First-principles data

## bare Co(0001) surface, ordered monolayer of the thiol C11H24S (R-SH → RS* + ½ H2, R = undecyl), 5.44 molecules/nm², 2 per cell
rev-vdW-DF2 results
remark: not checked against measurements; uncertain by about 0.2 μB
change in the ferromagnetic slab's spin magnetic moment on monolayer formation: -0.5 μB per molecule